Computed values

r2SCAN+rVV10 gives amorphous Si3N4 with 4.3 NH2 and 4.3 NH per nm², with adsorbed HBr (molecularly adsorbed at 0.86 per nm²) (remark: one small patch, and a learned potential made the glass; the surface is metastable, as it has a lower form; at best metastable, as a reacted form is lower in r2SCAN+rVV10) a min. nonbonded d(Br···N), Br in adsorbate, N in surface of 2.98 angstrom and a largest-magnitude change in Br-H bond length on adsorption (signed) of 0.015 angstrom.